DFT results

When electrons in SrTi(BO3)2 (R-3) is calculated with HSE06 + SOC, the Seebeck coefficient at 600 K and a carrier concentration of 1e+18 cm⁻³ is -794 μV K⁻¹, the Seebeck coefficient at 600 K and a carrier concentration of 1e+19 cm⁻³ is -595 μV K⁻¹, the Seebeck coefficient at 600 K and a carrier concentration of 1e+20 cm⁻³ is -398 μV K⁻¹ and the Seebeck coefficient at 600 K and a carrier concentration of 1e+21 cm⁻³ is -212 μV K⁻¹.
When electrons in SrSF (Cmce) is calculated with HSE06 + SOC, the Seebeck coefficient at 600 K and a carrier concentration of 1e+18 cm⁻³ is -783 μV K⁻¹, the Seebeck coefficient at 600 K and a carrier concentration of 1e+19 cm⁻³ is -585 μV K⁻¹, the Seebeck coefficient at 600 K and a carrier concentration of 1e+20 cm⁻³ is -386 μV K⁻¹ and the Seebeck coefficient at 600 K and a carrier concentration of 1e+21 cm⁻³ is -182 μV K⁻¹.
We ran r2SCAN + SOC on CB electrons in orthorhombic In<sub>2</sub>YbSe<sub>4</sub> (#66) (remark: The undoped crystal's own electrons and holes change the coefficient by 10 μV/K or more up to 10²⁰ per cm³ at 300 K, up to 10²¹ at 600 K and up to 10²¹ at 900 K, and the second set's often at heavier doping and lower temperature too. Those values hang on the overlap, and on giving electrons and holes the same relaxation time. r2SCAN can close a real gap. HSE06 gives these bands a gap of 0.88 eV) and found that its Seebeck coefficient at 600 K and a carrier concentration of 1e+18 cm⁻³ is -76 μV K⁻¹, its Seebeck coefficient at 600 K and a carrier concentration of 1e+19 cm⁻³ is -76 μV K⁻¹, its Seebeck coefficient at 600 K and a carrier concentration of 1e+20 cm⁻³ is -74 μV K⁻¹ and its Seebeck coefficient at 600 K and a carrier concentration of 1e+21 cm⁻³ is -57 μV K⁻¹.
We ran r2SCAN + SOC on CB electrons in hexagonal SnCuPr (#194) (remark: The undoped crystal's own electrons and holes change the coefficient by 10 μV/K or more up to 10²¹ per cm³ at 300 K, up to 10²¹ at 600 K and up to 10²¹ at 900 K, and the second set's often at heavier doping and lower temperature too. Those values hang on the overlap, and on giving electrons and holes the same relaxation time. r2SCAN can close a real gap. In the DFT code and without spin-orbit coupling, HSE06 gives these bands no gap) and found that its Seebeck coefficient at 600 K and a carrier concentration of 1e+18 cm⁻³ is -14 μV K⁻¹, its Seebeck coefficient at 600 K and a carrier concentration of 1e+19 cm⁻³ is -14 μV K⁻¹, its Seebeck coefficient at 600 K and a carrier concentration of 1e+20 cm⁻³ is -14 μV K⁻¹ and its Seebeck coefficient at 600 K and a carrier concentration of 1e+21 cm⁻³ is -19 μV K⁻¹.
We ran HSE06 + SOC on mobile holes (h⁺) in monoclinic OsSbTe (#14) and found that its Seebeck coefficient at 600 K and a carrier concentration of 1e+18 cm⁻³ is 702 μV K⁻¹, its Seebeck coefficient at 600 K and a carrier concentration of 1e+19 cm⁻³ is 504 μV K⁻¹, its Seebeck coefficient at 600 K and a carrier concentration of 1e+20 cm⁻³ is 310 μV K⁻¹ and its Seebeck coefficient at 600 K and a carrier concentration of 1e+21 cm⁻³ is 141 μV K⁻¹.
When CB electrons in hexagonal SnAuY (#186) is calculated with r2SCAN + SOC (remark: The undoped crystal's own electrons and holes change the coefficient by 10 μV/K or more up to 10²¹ per cm³ at 300 K, up to 10²¹ at 600 K and up to 10²¹ at 900 K, and the second set's often at heavier doping and lower temperature too. Those values hang on the overlap, and on giving electrons and holes the same relaxation time. r2SCAN can close a real gap. HSE06 gives these bands no gap), the Seebeck coefficient at 600 K and a carrier concentration of 1e+18 cm⁻³ is -20 μV K⁻¹, the Seebeck coefficient at 600 K and a carrier concentration of 1e+19 cm⁻³ is -21 μV K⁻¹, the Seebeck coefficient at 600 K and a carrier concentration of 1e+20 cm⁻³ is -27 μV K⁻¹ and the Seebeck coefficient at 600 K and a carrier concentration of 1e+21 cm⁻³ is -52 μV K⁻¹.
When holes in Zr2TlC (P63/mmc) is calculated with HSE06 + SOC, the Seebeck coefficient at 600 K and a carrier concentration of 1e+18 cm⁻³ is 10 μV K⁻¹, the Seebeck coefficient at 600 K and a carrier concentration of 1e+19 cm⁻³ is 10 μV K⁻¹, the Seebeck coefficient at 600 K and a carrier concentration of 1e+20 cm⁻³ is 10 μV K⁻¹ and the Seebeck coefficient at 600 K and a carrier concentration of 1e+21 cm⁻³ is 8 μV K⁻¹.
We ran HSE06 + SOC on CB electrons in rhombohedral BaTa<sub>2</sub>O<sub>11</sub>As<sub>2</sub> (#166) and found that its Seebeck coefficient at 600 K and a carrier concentration of 1e+18 cm⁻³ is -575 μV K⁻¹, its Seebeck coefficient at 600 K and a carrier concentration of 1e+19 cm⁻³ is -377 μV K⁻¹, its Seebeck coefficient at 600 K and a carrier concentration of 1e+20 cm⁻³ is -183 μV K⁻¹ and its Seebeck coefficient at 600 K and a carrier concentration of 1e+21 cm⁻³ is -94 μV K⁻¹.